Simulation summary

At the r2SCAN meta-GGA level, tetragonal TaCu5Zn4 [No. 123] shows an ε′(633 nm) of -11 and an imaginary part of the dielectric function at 633 nm of 5.7.

According to r2SCAN meta-GGA, tetragonal HfPd9Ga2 [No. 123] has an ε′(633 nm) of 8.0 and an imaginary part of the dielectric function at 633 nm of 31.

According to r2SCAN meta-GGA, tetragonal NbPd2Cu [No. 139] has an ε′(633 nm) of 10 and an imaginary part of the dielectric function at 633 nm of 27.

At the r2SCAN meta-GGA level, Ca6Ag5Ge [Cmmm] shows an ε′(633 nm) of -9.8 and an imaginary part of the dielectric function at 633 nm of 8.2.

According to r2SCAN meta-GGA, monoclinic SrLa2Ni4Ga2 [No. 12] has an ε′(633 nm) of -1.2 and an imaginary part of the dielectric function at 633 nm of 18.

At the r2SCAN meta-GGA level, TiIr4Zn2Sn [P4/mmm] shows an ε′(633 nm) of 13 and an imaginary part of the dielectric function at 633 nm of 24.

At the r2SCAN meta-GGA level, Y6Al2C [Fm-3m] shows an ε′(633 nm) of -2.2 and an imaginary part of the dielectric function at 633 nm of 16.

At the r2SCAN meta-GGA level, orthorhombic Ca2Mg5Ag4 [No. 69] shows an ε′(633 nm) of -15 and an imaginary part of the dielectric function at 633 nm of 9.5.

At the r2SCAN meta-GGA level, tetragonal V2Rh3In [No. 123] shows an ε′(633 nm) of 1.6 and an imaginary part of the dielectric function at 633 nm of 31.

At the r2SCAN meta-GGA level, Ba3Au2Si4 [C2/m] shows an ε′(633 nm) of 1.1 and an imaginary part of the dielectric function at 633 nm of 8.7.

According to r2SCAN meta-GGA, ZrCoPt2 [P4/mmm] has an ε′(633 nm) of 12 and an imaginary part of the dielectric function at 633 nm of 41.

According to r2SCAN meta-GGA, tetragonal YPd7Sb2 [No. 139] has an ε′(633 nm) of -1.2 and an imaginary part of the dielectric function at 633 nm of 27.